DFT results

At the r2SCAN+D3(BJ)-ATM level, orthorhombic Ta3MoW4 (Cmmm) shows a computed VBM–CBM gap of 0.0 eV.